Relaxed structures from a DFT study of a recoiling Sb atom in Sb2Te3; tetradymite structure, bonded to 6 Te, 140-atom cell at 0 K, at r2SCAN+rVV10's lattice, towards that neighbour, 3° from pointing at a bonded neighbour, 54° from the c axis, on a line that passes 0.1 Å from the Te atom 3.0 Å ahead

They can include metastable forms, forms that only their symmetry keeps from distorting, and reference structures, such as a clean host or a free molecule. Many lattices were held, and may come from another functional. Learned potentials proposed many of the starting structures, and made any amorphous part.

A supercell after a recoil (56 Sb and 84 Te atoms), relaxed in r2SCAN:
140
Lattice="-10.7144 -8.6604 -10.3616 -6.4286 13.6091 -10.3616 8.5715 -12.3719 -10.3616" pbc="T T T"
Te -6.471 -6.215 -27.328
Te -10.77 -3.791 -24.372
Te -6.484 -3.763 -24.387
Te -12.917 -0.065 -24.37
Te -8.61 -7.48 -24.295
Te -4.339 -7.468 -24.289
Te -2.214 -3.755 -24.334
Te -6.426 -11.067 -24.116
Te -4.184 -14.871 -24.037
Sb -6.493 -1.214 -22.777
Sb -8.641 -5.055 -22.705
Sb -4.332 -4.962 -22.652
Sb -10.831 -1.299 -22.668
Sb -2.284 -1.263 -22.699
Sb -2.164 -8.688 -22.627
Sb -6.445 -8.656 -22.482
Sb -4.271 -12.393 -22.436
Te -0.202 -2.421 -20.768
Te -2.208 -6.219 -20.651
Te -4.393 -2.483 -20.693
Te -10.833 1.154 -20.681
Te -6.572 1.191 -20.702
Te -2.302 1.238 -20.684
Te 2.059 1.219 -20.657
Te -2.141 -13.643 -20.558
Te -4.325 -9.886 -20.555
Te -0.049 -9.932 -20.626
Te -6.479 -6.163 -20.583
Te -8.619 -2.545 -20.612
Sb 1.81 -3.653 -18.876
Sb -13.204 0.255 -18.81
Sb -2.2 -18.567 -18.678
Sb -0.033 -7.457 -18.695
Sb -8.637 -7.435 -18.723
Sb -4.336 -7.443 -18.651
Sb -2.277 -3.697 -18.732
Sb -4.427 -0.01 -18.721
Sb -0.204 0.077 -18.734
Sb -10.688 3.643 -18.651
Sb -2.261 3.701 -18.672
Sb -15.159 3.818 -18.732
Sb -4.333 -14.857 -18.627
Sb -0.014 -14.916 -18.638
Sb -6.487 -11.152 -18.644
Sb -2.16 -11.155 -18.606
Sb -6.425 -3.768 -18.609
Sb -6.561 3.601 -18.619
Sb -10.479 -3.276 -18.531
Sb -8.852 -0.454 -18.54
Te 1.94 -1.141 -17.077
Te -0.013 -12.417 -16.963
Te -6.507 -8.655 -16.968
Te 2.136 -8.724 -17.004
Te -8.622 -4.886 -16.977
Te -0.099 -4.932 -17.039
Te -6.549 -1.279 -16.956
Te -2.275 -1.241 -17.018
Te -8.653 2.362 -16.964
Te -4.39 2.415 -16.963
Te -12.83 2.535 -17.038
Te -0.113 2.456 -16.996
Te -10.707 6.098 -16.97
Te -6.498 6.114 -16.963
Te -2.175 -16.133 -16.936
Te -4.33 -12.403 -16.93
Te -2.167 -8.674 -16.945
Te -4.31 -4.962 -16.936
Te 3.847 -3.796 -16.802
Te -2.186 -6.273 -14.052
Te -2.221 -13.634 -14.05
Te 1.996 -13.607 -14.036
Te -8.646 -9.908 -14.015
Te -4.375 -9.942 -14.017
Te -0.1 -9.938 -14.004
Te 4.195 -9.874 -13.96
Te -6.499 -6.233 -13.997
Te 2.156 -6.19 -13.988
Te -4.328 -2.587 -14.027
Te -0.006 -2.54 -13.983
Te -2.187 1.139 -13.98
Te -6.498 1.194 -13.99
Te -8.627 4.916 -13.956
Te -4.362 4.908 -13.993
Te -6.527 8.632 -13.996
Te -10.782 -6.165 -13.915
Te -8.65 -2.51 -13.924
Te -10.776 1.164 -13.922
Sb -2.141 -3.803 -12.359
Sb -6.57 11.157 -12.447
Sb -6.461 -11.193 -12.297
Sb -2.241 -11.18 -12.319
Sb 6.294 -11.087 -12.321
Sb -8.608 -7.471 -12.259
Sb -4.332 -7.483 -12.288
Sb -0.076 -7.461 -12.312
Sb -6.429 -3.777 -12.294
Sb 2.085 -3.753 -12.252
Sb -4.321 -0.087 -12.324
Sb -8.605 -0.048 -12.276
Sb -6.471 3.653 -12.278
Sb -2.197 3.687 -12.272
Sb -4.307 7.347 -12.268
Sb 1.942 -11.153 -12.186
Sb 4.182 -7.475 -12.209
Sb -0.082 0.004 -12.196
Sb -8.592 7.376 -12.235
Sb -10.68 -3.763 -12.087
Te -2.164 -8.694 -10.375
Te -2.201 -1.408 -10.379
Te -4.332 2.305 -10.404
Te -2.191 6.141 -10.402
Te -4.416 9.936 -10.38
Te -6.46 -8.714 -10.331
Te 2.037 -8.696 -10.31
Te -4.323 -5.044 -10.324
Te -0.05 -5.02 -10.315
Te -6.474 -1.316 -10.286
Te -0.068 2.442 -10.338
Te -6.458 6.16 -10.278
Te 6.362 -8.714 -10.243
Te -8.541 -5.036 -10.208
Te 4.234 -4.973 -10.219
Te 2.087 -1.258 -10.235
Sb -2.162 1.023 -8.436
Sb -6.483 1.152 -8.351
Sb -6.434 -6.263 -8.332
Sb -2.19 -6.258 -8.321
Sb 2.071 -6.223 -8.277
Sb -4.364 -2.581 -8.323
Sb -0.067 -2.563 -8.309
Sb -4.175 4.621 -8.326
Te -4.336 -0.12 -6.667
Te -0.069 -0.081 -6.657
Te -2.093 3.349 -6.74
Te 4.213 -7.465 -6.589
Te -6.442 -3.805 -6.596
Te -2.211 -3.799 -6.614
Te 2.061 -3.766 -6.589
Te -3.052 6.364 -6.369
Te -2.298 -1.219 -3.694
